First-principles data

With DFT (r2SCAN), we obtain for ScRh4CuGa2 in P4/mmm a computed E_gap of 0.00 eV.